- beta-SiC, Al_Si-Al_Si complex, 3C polytype, charge -1, spin 1/2, about C2v symmetry, nucleus: C with 4 Si at 1.87 to 1.89 Å, 3.0 Å from the atom with the most spin, mean of 4 alike: HSE isotropic ¹³C hyperfine coupling constant 2.77 MHz, b(¹³C) (where A∥ = a + 2b) 2.81 MHz, net unpaired spin inside the atomic Voronoi polyhedron 0.023 electrons, s-orbital spin population in the atom's PAW sphere 0.001 electrons, p-orbital spin population in the atom's PAW sphere 0.015 electrons